CoPtGe [F-43m] by optB86b-vdW (remark: without LO-TO splitting) -> top zone-centre optical mode 256 cm⁻¹
YCoZnAl2 [I4mm] by M11-L -> average DOS within approximately ±0.2 eV of the Fermi level 0.707 states/eV per atom